| Formula | Space group | System | Functional | Remark | Result |
|---|---|---|---|---|---|
| monoclinic ZrO2 | P21/c | F on O's site next to Hf on Zr's site, charge 0, spin 1/2, on the O site with 3 Zr at a mean 2.09 Å, about C1 symmetry, nucleus: Zr with 7 O at 2.04 to 2.28 Å, 3.37 Å from the atom with the most spin | DD-PBE0 on HSE06 geometries | hardly checked against measurements for such a metal; much of the isotropic part may be the PAW potential's error; the isotropic part is numerically unsure by about 3 MHz; the orbital term is left out, and may be large; the isotropic part lacks core polarization | isotropic ⁹¹Zr hyperfine coupling a 10.9 MHz |
| nickel disilicide (NiSi2) | #225 | brittle cleavage parallel to the (100) crystallographic plane, C1 fluorite lattice, split at a 1.35 Å interlayer gap into silicon-terminated and nickel-terminated halves | r2SCAN+rVV10 on r2SCAN geometries | not checked against measurements | relaxed work of separation (both faces together, in the 1×1 cell) 3.97 J/m²; rigid work of separation (both faces together, unrelaxed) 4.42 J/m²; peak traction (in rigid separation, estimated at r2SCAN's peak opening) 27.6 GPa |
| interstitial O atom in the vicinity of the a-Al2O3/a-In3GaZn2O8 interface | - | 1.3 Å from interface 1 in a-Al2O3, bonded to 2 O for q = +2 and to 3 Al for q = -2 | HSE06 hybrid DFT | one site in one model; its depth differs with its charge | net spin moment (charge state +2) 0.00 μB; length of the O atom's shortest bond, to O (charge state +2) 1.385 Å; intrinsic atomic orbital (IAO) charge of the O atom (charge state +2) 0.01 e |
| CH2CHCH2* → CH2CHCH* + H* step on a RhSi(011) surface (MnP type, b < a < c) terminated by Si and precovered with 10.1 Si atoms per nm² | - | surface cell area 1.58 nm² | harmonic transition-state theory on optB88-vdW//rev-vdW-DF2 | the same calculation in rev-vdW-DF2 missed its lab check on clean surfaces' barriers; the surface itself rearranges; an adsorbed state may be short-lived; the search may have missed a lower arrangement of the layer | log10 of the forward rate constant in s⁻¹ (200 °C) -3.9; log10 of the forward rate constant in s⁻¹ (300 °C) -0.8; log10 of the forward rate constant in s⁻¹ (400 °C) 1.3 |
| Mo(CH2CHCHCH2)3 on CO/Mo(110) at a precoverage of 9.1 CO/nm² | - | surface cell area 1.75 nm² | rev-vdW-DF2 | the program warned about an electronic state; includes a transfer of charge that depends on the cell, and is probably overstated | longest Mo-C bond length within the adsorbate 2.52 Å; longest C-C bond length within the adsorbate 1.44 Å |
| OH-terminated α-cristobalite SiO2(101) with 4.9 single Si-OH groups per nm² | - | band of the O-H stretch of hydrogen-bonded OH bonded to Si (2 modes per cell) at the reacting site before the step Hf-O-H* + ZnEt2 → Hf-O-ZnEt* + C2H6 (earlier: HfCl4 binds at O-H and loses Cl as HCl, then H2O replaces the grafted group's Cl with OH, releasing HCl (three times)), cell area 1.6 nm² | GGA-PBEsol | not checked against measurements; rough, from few k-points | infrared intensity (per cell, summed over both in-plane directions) 3400 km/mol |
| the aqueous cleavage of the Zr-O bond of Zr(OH)F2-OZr(OH)3 (a cluster model of ZrO2) by H3PO4 | - | 3 further explicit waters, etchant at 1 mol/L, a path on which the metal first binds the new group | ωB97M-V/C-PCM//B3LYP-D4 | this method missed its lab check; includes the metal's uptake of water; the metal may hold too few waters; forms with a further bridge, which can be much lower, were left out | Gibbs energy of the third intermediate relative to the separated reactants (with the bond whole and a new group other than water on the metal, 25 °C) -185.9 kJ/mol; Gibbs energy of the fourth transition state relative to the separated reactants (Zr-O breaks, 25 °C) -142.9 kJ/mol; Gibbs energy of the product complex relative to the separated reactants (25 °C) -149.5 kJ/mol |
| P out-diffusion at Al-terminated Al3Ti(110) | - | 1.4 P nm⁻², initial state: lowest-energy site 2.15–5 Å deep, final state: lowest-energy site ≤ 2.15 Å deep | BEEF-vdW on rescaled rev-vdW-DF2 geometries | not checked against measurements; metastable, as a structure with a displaced host atom lies over 1 eV lower; the saddle leads to a state with a displaced host atom; not the effective barrier, as the route passes a lower minimum that would trap the atom | energy of the saddle point relative to the starting site (without zero-point energy) 0.35 eV |
| a-GaZnO (Ga:Zn = 1:5) | - | O atom (bonded to 1 Ga and 3 Zn at 1.88 to 2.34 Å), quenched structure 4, no defects | HSE06 on r2SCAN geometries | such values missed their lab check; a learned potential made the glass; the sign means little, as η is near 1 | quadrupole coupling C_Q of ¹⁷O 3.43 MHz |
| bare rutile TiO2 (110) slab | - | recoil ejection of O from the surface, O knocked outward at 0° to the surface normal, starting 1.11 Å below the highest atom, 3 O-Ti bonds to the substrate, 1.15 nm² supercell at 0 K | HSE06 on r2SCAN geometries | not checked against measurements | frozen-atom removal energy (to take neutral O far away with every atom frozen) 8.67 eV |
| gaseous Mo(OOH)Br3 | - | - | ωB97X-D3(BJ) | - | dipole moment 2.85 D |
| hydroxylated monoclinic HfO2(-111), with 2.3 terminal OH and 2.3 bridging OH per nm² | - | surface Hf atom (bonded to 6 O, and to Cl of the adsorbate; 1.5 Å below the adsorbate-free surface's top heavy atom; one of 2 alike) beside reacted WCl6 (split into Cl5W (on Hf and O) and Cl (on Hf)), coverage 0.76 per nm² | PBEsol ΔSCF on r2SCAN+rVV10 geometries | its lab check passed, but had no case like this; its calibration, in a metal, may not carry over; other products may be lower; less sure for a transition metal in a compound | core-level Hf 4f7/2 binding energy (from the vacuum level of the adsorbate-free surface, calibrated to one measured line) 21.03 eV |
| polar Pca2₁ ZrO2 with cation-site fractions of 6.25% Ca and 6.25% Mo | - | σ = 0, single SQS configuration, Zr28Ca2Mo2O64 | r2SCAN+rVV10 | - | mean Born effective charge of Ca 2.58 e; mean Born effective charge of Zr 5.41 e; mean Born effective charge of Mo 6.41 e; mean Born effective charge of O -2.65 e |
| 4H-SiC | P63mc | Mg on Si's site next to Ti on Si's site, on the hexagonal site of Si and the quasi-cubic site of Si, net spin 3 μB at charge +1 and 2 μB at charge 0 | r2SCAN meta-GGA | the spin is unsure; the pair isn't bound at some charges; one charge would lose its carrier to a band; this method missed its lab check | transition level above valence band (+1/0) -0.10 eV; transition level below conduction band (+1/0) 2.71 eV |
| Ru(cyclo[CH2CHCHCHCHCH]) adsorbed on Ru(0001) precovered with 3.9 CO per nm² | - | surface cell area 1.02 nm² | rev-vdW-DF2 | this method missed its lab check on clean surfaces | formation energy (against Ru(s), CH4(g) and H2(g)) 5.75 eV |
| zinc-blende ZnTe | - | substitutional Mn impurity at the Zn site | r2SCAN+rVV10 | - | Bader charge of the Mn atom (defect charge 0) 0.96 e |
| tetragonal stannous oxide | - | substitutional K impurity at the Sn site complexed with a missing O atom, charge state +1 | r2SCAN meta-GGA | - | Bader charge of O (mean over 2 atoms 2.4 Å from the defect's centre) -1.31 e; Bader charge of Sn (one atom 3.0 Å from the defect's centre) 1.25 e; Bader charge of Sn (mean over 2 atoms 3.1 Å from the defect's centre) 1.25 e; Bader charge of O (mean over 2 atoms 3.1 Å from the defect's centre) -1.31 e; Bader charge of O (one atom 3.2 Å from the defect's centre) -1.32 e; Bader charge of Sn (mean over 2 atoms 3.8 Å from the defect's centre) 1.31 e |
| bilayer of PtSSe (S-Pt-Se from the bottom) with its upper layer shifted 7/12 of the cell's long diagonal from AbC CaB stacking | - | upper-case anion and lower-case cation sites, lettered from below, AbC AbC located at 1/3 | r2SCAN+rVV10 | not checked against measurements | energy relative to AbC AbC stacking 28.16 meV per unit cell; interlayer spacing between the facing atomic planes 3.133 Å; electrostatic potential step (vacuum above minus below) 1288.0 mV |
| gaseous ZrH3 | - | name: zirconium trihydride | PBE0-D3(BJ)//ωB97X-D3(BJ) | a ground state's spin is unsure | adiabatic electron affinity 0.78 eV |
| germanium (Ge) | #227 | Ge-site As impurity at the 90-degree Shockley partial dislocation, Burgers vector 1/6⟨112⟩, line along ⟨110⟩, glide plane (111), core structure: glide set, with the single-period reconstruction, one defect per 16.1 Å of line | HSE06 on r2SCAN geometries | the same calculation in r2SCAN missed its lab check in Si; an electronic state is unsure | binding energy to the dislocation (positive if they attract, Fermi level 0.04 eV above the valence band) 0.24 eV; binding energy to the dislocation (positive if they attract, Fermi level 0.61 eV above the valence band) 0.90 eV |
| amorphous In-Ga-Zn-O (In:Ga:Zn = 4:1:1) | - | O atom (bonded to 3 In and 1 Zn; 2.71 Å from the defect) at an O vacancy (charge 0; the missing O was bonded to 3 In and 2 Zn; nearest metals In at 1.5 Å, In at 2.3 Å, In at 2.4 Å, Zn at 2.4 Å and Zn at 2.5 Å) | HSE06 on r2SCAN geometries | such values missed their lab check; a learned potential made the glass | quadrupole coupling C_Q of ¹⁷O -1.96 MHz |
| the reaction Ni(CH2CHCH2)Cp(g) + AlI3(g) → NiAl(s) + CpH(g) + 1/2 CH2CHCHCH2(g) + 1/2 C2H2(g) + 3/2 I2(g) | - | - | CCSD(T) with measured sublimation enthalpies and rev-vdW-DF2's formation energy of the solid | - | reaction enthalpy at 298 K 2.92 eV |
| amorphous InGaZnO4 with 6.9 OH per nm² | - | band of the rock of CH3 bonded to C (the 2nd highest in wavenumber of 3 such; 2 modes per cell) at the reacting site before the step O-SiH2(NHtBu)* + H2O → O-SiH2(OH)* + tBuNH2 (earlier: SiH2(NHtBu)2 binds at O-H and loses NHtBu as tBuNH2), 1.2 nm² cell | GGA-PBEsol | such values missed their lab check in r2SCAN+rVV10; one small patch, and a learned potential made the glass | harmonic wavenumber (intensity-weighted mean) 1014 cm-1 |
| solid C10H20ClN2Sb (SMILES CC(C)(C)[N]1C=C[N](C(C)(C)C)[Sb]1[Cl]) | - | molecular crystal, space group 61 (Pbca), unit cell of 8 formula units | rev-vdW-DF2 | this method missed its lab check on differences between like compounds; the crystal's bond lengths may be wrong, to judge by measurements | change in zero-point energy on sublimation -3.9 kJ/mol |
| aqueous conversion of [Ir(C2H7NO)(H2O)4]³⁺ (octahedral, singlet, ligand bound by 1 alcohol OH and 1 amine N, protonated at coordinated alcohol O) to [Ir(C2H7NO)(H2O)5]³⁺ (octahedral, singlet, ligand bound by 1 amine N, protonated at alcohol O) | - | balanced by liquid water; ligand, in any protonation state: ethanolamine | LC-ωPBE-D3(BJ)/SMD//B3LYP-D4 with no outer waters | not checked against measurements | standard Gibbs energy change at 25 °C 20.0 kJ/mol |
| amorphous Si3N4 slab bearing 4.3 NH2 and 4.3 NH per square nanometer of surface | - | band of the Si-N stretch of NH2 bonded to Si (mixed with the motion of the slab's own bonds; the higher in wavenumber of 2 such; 4 modes per cell) at the reacting site before the step N-H* + SiMe3(NMe2) → N-SiMe3* + HNMe2, cell area 1.2 nm² | GGA-PBEsol | not checked against measurements; one small patch, and a learned potential made the glass | infrared intensity (per cell, field normal to the surface) 47 km/mol |
| reaction SiHCl3* → SiHCl2* + Cl* on Si-terminated Mo3Si(110) precovered with 8.9 Cl per nm² | - | surface cell area 1.35 nm² | harmonic transition-state theory on optB88-vdW//rev-vdW-DF2 | the same calculation in rev-vdW-DF2 missed its lab check on clean surfaces' barriers; the saddle has no imaginary mode on a rigid slab; the surface itself rearranges; the layer rearranges into a higher form than its reference, and a lower one may exist; DFT didn't follow the whole path; the saddle is mainly another motion than the bond's breaking | log10 of the forward rate constant in s⁻¹ (200 °C) -25.4; log10 of the forward rate constant in s⁻¹ (300 °C) -19.2; log10 of the forward rate constant in s⁻¹ (400 °C) -14.7; log10 of the reaction probability per collision from the gas (300 °C, if the layer doesn't block it) -32.1 |
| amorphous form of In2O3 | - | O atom (bonded to 4 In; 3.85 Å from the defect) at an O vacancy holding one H (charge +1; as H on metal; the missing O was bonded to 4 In; nearest metals In at 2.3 Å, In at 2.4 Å, In at 2.5 Å, In at 2.5 Å and In at 3.0 Å) | r2SCAN meta-GGA | not checked against measurements; a learned potential made the glass; without the cell's charged background, about 0.2 eV higher per unit of positive charge; with the core hole its sign may differ | initial-state O 1s binding-energy shift (relative to its element's mean in the defect-free film) 0.34 eV; initial-state O 1s binding-energy shift (relative to the same atom without the defect) 0.08 eV |
| zinc-blende ZnSe | #216 | substitutional H impurity at the Se site, charge state +1, off-center H, free-carrier scattering neglected | r2SCAN + T-matrix and Boltzmann transport | this method missed its lab check on dopants that give free carriers; the defect's scattering is probably a little low | threshold defect concentration (lowering the lattice thermal conductivity at 300 K by 10%) 9.1e+18 cm⁻³; threshold defect concentration (lowering the lattice thermal conductivity at 300 K by 50%) 1.3e+20 cm⁻³ |
| wurtzite gallium(III) nitride | - | substitutional Be impurity at the Ga site complexed with a missing Ga atom, N↑ − N↓ equivalent to 2 μB at q = +2 and 1 μB at q = +1 | r2SCAN meta-GGA | the same atoms are lower as another defect; this method missed its lab check | transition level above valence band (+2/+1) 0.06 eV; transition level below conduction band (+2/+1) 2.30 eV |
| atomic H on the stepped Rh(211) surface | - | 1.4 × 10¹⁴ H atoms/cm², lowest-energy position | r2SCAN+rVV10 on rescaled rev-vdW-DF2 geometries | the same calculation in rev-vdW-DF2 missed its lab check on pure metals; the slab may have a lower magnetic state | adsorption energy (H taken from gaseous ½ H2, negative if exothermic) -0.70 eV |
| aqueous deprotonation reaction [Co(C6H6O7)(H2O)3]⁺ → [Co(C6H5O7)(H2O)3] + H⁺ | - | ligand, in any protonation state: citrate | ωB97M-V/SMD//B3LYP-D4 with no outer waters and a literature proton hydration energy | this method missed its lab check; the method's mean absolute error on like measurements is 4.1 log units; a species may have a lower form | pKa at 25 °C -5.6; standard Gibbs energy of reaction at 25 °C -32.1 kJ/mol |